Calculated properties

## Si-H-terminated α-cristobalite SiO2(101) (4.9 groups/nm²), MoCl5 adsorbed, surface cell area 1.63 nm², p = 10 Pa
transition-state theory on optB88-vdW//r2SCAN+rVV10 results
remark: not checked against measurements
log10(θ) at adsorption-desorption equilibrium for the intact molecule, 250 °C, reactions ignored: -8.0

## clean (0001) surface of ruthenium, RuO4 adsorbed on a full inhibitor layer of hexanethiol (bound by HexSH → C6H13S* + ½ H2; 5.7 per nm²), less one molecule per cell,, surface cell area 1.57 nm², p = 10 Pa
transition-state theory on r2SCAN+rVV10 results
remark: not checked against measurements; with estimated vibrations
log10(θ) at adsorption-desorption equilibrium for the intact molecule, 250 °C, reactions ignored: 0.0

## clean (110) surface of tungsten, isopropoxodimethylaluminium adsorbed on a full inhibitor layer of aniline (bound by aniline → C6H6N* + ½ H2; 2.0 per nm²), less one molecule per cell,, surface cell area 1.48 nm², p = 10 Pa
transition-state theory on rev-vdW-DF2//r2SCAN+rVV10 results
remark: not checked against measurements; with estimated vibrations
log10(θ) at adsorption-desorption equilibrium for the intact molecule, 250 °C, reactions ignored: 0.0

## a-Si3N4 surface bearing 4.3 NH2 groups and 4.3 NH groups per nm², (cyclopentadienyl)tris(dimethylamido)hafnium adsorbed on a full inhibitor layer of acetic acid (bound by AcOH + NH2* → C2H3O2* + NH3; 4.3 per nm²), less one molecule per cell,, surface cell area 1.16 nm², p = 10 Pa
transition-state theory on rev-vdW-DF2//r2SCAN+rVV10 results
remark: not checked against measurements; one patch of a glass that a learned potential made; the slab has a lower form; with estimated vibrations
log10(θ) at adsorption-desorption equilibrium for the intact molecule, 250 °C, reactions ignored: -9.2

## Si0.5Ge0.5(100)-(2×1):Cl (1 Cl per dimer atom), SiH2Cl2 adsorbed, surface cell area 1.22 nm², p = 10 Pa
transition-state theory on optB88-vdW//r2SCAN+rVV10 results
remark: not checked against measurements; one random arrangement of the alloy
log10(θ) at adsorption-desorption equilibrium for the intact molecule, 250 °C, reactions ignored: -9.0

## clean (111) surface of copper, tricarbonyl(trimethylenemethane)ruthenium adsorbed on a full inhibitor layer of butanethiol (bound by BuSH → C4H9S* + ½ H2; 6.1 per nm²), surface cell area 1.48 nm², p = 10 Pa
transition-state theory on rev-vdW-DF2//r2SCAN+rVV10 results
remark: not checked against measurements; with estimated vibrations
log10(θ) at adsorption-desorption equilibrium for the intact molecule, 250 °C, reactions ignored: -11.8

## clean (100) surface of TiN, bis(tert-butylimido)bis(dimethylamido)molybdenum adsorbed on a full inhibitor layer of pyridine (bound by pyridine → C5H4N* + ½ H2; 4.5 per nm²), less one molecule per cell,, surface cell area 1.78 nm², p = 10 Pa
transition-state theory on rev-vdW-DF2//r2SCAN+rVV10 results
remark: not checked against measurements; with estimated vibrations
log10(θ) at adsorption-desorption equilibrium for the intact molecule, 250 °C, reactions ignored: -10.7

## hydroxylated monoclinic ZrO2(-111), with 4.5 bridging OH per nm², Mo(CO)6 adsorbed, 1.33 nm² cell, gas at 10 Pa
transition-state theory on ωB97M-V//r2SCAN+rVV10 results
remark: not checked against measurements
log10(θ) at adsorption-desorption equilibrium for the intact molecule, 250 °C, reactions ignored: -6.7

## a-HfO2 with 6.7 F/nm², (dimethylamino)trimethylsilane adsorbed, surface cell area 1.19 nm², p = 10 Pa
transition-state theory on r2SCAN+rVV10 results
remark: not checked against measurements; one patch of a glass that a learned potential made; the slab has a lower form
log10(θ) at adsorption-desorption equilibrium for the intact molecule, 250 °C, reactions ignored: -1.4

## clean (110) surface of molybdenum, MoO2Cl2 adsorbed on a full inhibitor layer of butanal (bound by butanal → C4H7O* + ½ H2; 5.9 per nm²), surface cell area 1.54 nm², p = 10 Pa
transition-state theory on rev-vdW-DF2//r2SCAN+rVV10 results
remark: not checked against measurements; it binds more strongly between the inhibitors; the adsorbed precursor is ionized, so this holds only at about one per cell; with estimated vibrations
log10(θ) at adsorption-desorption equilibrium for the intact molecule, 400 °C, reactions ignored: -8.7